Calculated properties

compound & system & functional & remark & result \\
\hline
NbCl$_{5}$ adsorbate on the (101) surface of α-cristobalite SiO$_{2}$ bearing 2.4 Me3SiO– and 2.4 OH groups per nm² & coverage 0.61 per nm², intact & r²SCAN+rVV10 & distant slab atoms move, so it may depend on the cell's size; one of several forms of this termination & sum of the net atomic Bader charges over the adsorbate -0.05 e; adsorption-induced vacuum level shift 0.37 eV \\
CHCCHC(C)CHC on the (10$\bar{1}$1) surface of ruthenium & - & rev-vdW-DF2 & - & Bader net charge Q$_{ads}$ -1.75 e; ΔΦ upon adsorption (1 adsorbate per 0.93 nm²) -0.71 eV; ω$_{max}$ of the adsorbate (harmonic) 3043 cm^-1 \\
SiH$_{2}$N(CH$_{3}$)$_{2}$ on the (110) surface of molybdenum & - & rev-vdW-DF2 & - & Bader net charge Q$_{ads}$ -0.43 e; ΔΦ upon adsorption (1 adsorbate per 1.12 nm²) -0.65 eV; ω$_{max}$ of the adsorbate (harmonic) 2995 cm^-1 \\
atomic chlorine adsorbed on the Si(100)-(2×1) surface with one NH$_{2}$ and one H per dimer, all NH$_{2}$ groups on the same side of the dimer row & coverage 0.85 per nm² & r²SCAN+rVV10 & a self-trapped state could be lower; the gap nearly closes, so it's sensitive to the cell and method; a bond of the surface opens; some Bader basins are ill defined & sum of the net atomic Bader charges over the adsorbate -0.79 e \\